First-principles data

According to PET-OMAD-S (machine-learned potential), PbSiGe2 (#156) (+3% biaxial strain in the (0001) plane) has an energy relative to the unstrained cell of 15.22 meV/atom and a mean in-plane stress, positive in tension of 2.899 GPa.